Computed values

With GGA-PBEsol, we obtain for Sc3Cu2Hg [P4/mmm] a density of states within about 0.2 eV of the Fermi level of 0.741 states/eV per atom. Calculations on SrTiN₂O₈ [#15] (-1.2% biaxial strain in the (100) plane) with GGA-PBEsol yield a volume of 11.3 Å³/atom.